DFT results

Q: What does MACE-MPA-0 (machine-learned potential) give for tetragonal ZrTaGe₂ [P4/mmm]?
A: The lowest zone-center optical phonon frequency (negative if imaginary) is 58.81 cm-1.

Q: What does DFT (LDA) give for Mo2S2SeTe [P3m1] (-0.5% biaxial strain in the (0001) plane)?
A: The lowest zone-center optical phonon frequency (negative if imaginary) is 29.43 cm-1.

Task: estimate the DFT-PBE result for 2H-CuGaO₂ [P6₃/mmc] (biaxially strained by -1% in the (0001) plane).
Answer: lowest zone-center optical phonon frequency (negative if imaginary) 52.08 cm-1, ⟨ε∞⟩ 5.841 and polarization-averaged long-wavelength refractive index 2.417

Q: What does r2SCAN+rVV10 give for hexagonal WMoS₂Te₂ [P6̄m2] (biaxially strained by +0.8% in the (0001) plane)?
A: The lowest zone-center optical phonon frequency (negative if imaginary) is 27.91 cm-1.

Task: estimate the PBEsol+D3(BJ)-ATM result for orthorhombic YAlO₃ [Imma].
Answer: lowest zone-center optical phonon frequency (negative if imaginary) 117.3 cm-1

Task: estimate the MACE-MPA-0 (machine-learned potential) result for orthorhombic PtPd₂Ni₃Si₃ [Amm2].
Answer: lowest zone-center optical phonon frequency (negative if imaginary) 75.60 cm-1

Task: estimate the PET-OMat-S (machine-learned potential) result for CdMnO2 [P3m1].
Answer: lowest zone-center optical phonon frequency (negative if imaginary) 36.06 cm-1

Q: What does DFT-PBEsol give for Pb2CaMoO6 [Fm-3m] (on the lattice of Ba2CaMoO6)?
A: The lowest zone-center optical phonon frequency (negative if imaginary) is -191.4 cm-1.

Q: What does DFT-PBE give for CdZnTe2 [P3m1] (-0.5% biaxial strain in the (0001) plane)?
A: The lowest zone-center optical phonon frequency (negative if imaginary) is 33.66 cm-1.

Q: What does DFT-r2SCAN give for orthorhombic SnO₂ [Pbcn] (fixed TiO₂ cell)?
A: The lowest zone-center optical phonon frequency (negative if imaginary) is 77.79 cm-1.

Q: What does DFT-PBEsol give for hcp Os (ε_biax = +3% in the (112̄0) plane, all other strains zero)?
A: The lowest zone-center optical phonon frequency (negative if imaginary) is 143.3 cm-1.

Q: What does DFT-r2SCAN give for rhombohedral KLuS₂ [R3̄m] (biaxially strained by +1.5% in the (101̄0) plane)?
A: The lowest zone-center optical phonon frequency (negative if imaginary) is 93.61 cm-1, the ⟨ε∞⟩ is 4.478 and the polarization-averaged long-wavelength refractive index is 2.116.

Q: What does DFT-PBE give for Ga2Al3As5 [I-4m2] (-0.8% biaxial strain in the (001) plane)?
A: The lowest zone-center optical phonon frequency (negative if imaginary) is 58.55 cm-1.

Task: estimate the DFT-PBE result for cubic ordered CsI₀.₅Br₀.₅ [Fm3̄m].
Answer: lowest zone-center optical phonon frequency (negative if imaginary) 45.41 cm-1

Q: What does DFT (LDA) give for hexagonal K₃Sb?
A: The lowest zone-center optical phonon frequency (negative if imaginary) is 38.02 cm-1.

Task: estimate the DFT-PBEsol result for wurtzite CdTe.
Answer: lowest zone-center optical phonon frequency (negative if imaginary) 26.86 cm-1

Q: What does CHGNet 0.3.0 (machine-learned potential) give for α-Pt₂Si (remark: doubtful)?
A: The lowest zone-center optical phonon frequency (negative if imaginary) is 96.20 cm-1.

Q: What does DFT-PBE give for tetragonal Zr₂Ge₂TeO [P4mm]?
A: The lowest zone-center optical phonon frequency (negative if imaginary) is -191.1 cm-1.

Task: estimate the PET-OMAD-S (machine-learned potential) result for rhombohedral Zn₂AsBr [R3m].
Answer: lowest zone-center optical phonon frequency (negative if imaginary) 38.58 cm-1

Task: estimate the Stillinger-Weber (force field) result for tetragonal ordered Cd₀.₂Zn₀.₈S [I4̄m2].
Answer: lowest zone-center optical phonon frequency (negative if imaginary) 56.06 cm-1

Q: What does PET-OMat-S (machine-learned potential) give for a two-dimensional (2D) nanosheet of ordered W₀.₅Mo₀.₅S₂ (+6% in-plane uniaxial strain perpendicular to the shortest lattice vector, other dimensions fixed)?
A: The lowest zone-center optical phonon frequency (negative if imaginary) is 135.2 cm-1.

Task: estimate the PET-OMat-S (machine-learned potential) result for monoclinic In₂Ga₃AlN₆ [Cm].
Answer: lowest zone-center optical phonon frequency (negative if imaginary) 85.77 cm-1

Task: estimate the MACE-MPA-0 (machine-learned potential) result for Sr2TiRuO6 [P4/mmm] (on the lattice of Ba2TiRuO6).
Answer: lowest zone-center optical phonon frequency (negative if imaginary) -182.4 cm-1

Task: estimate the DFT (LDA) result for SnTiS2Se2 [P3m1] (+1% biaxial strain in the (0001) plane).
Answer: lowest zone-center optical phonon frequency (negative if imaginary) 31.48 cm-1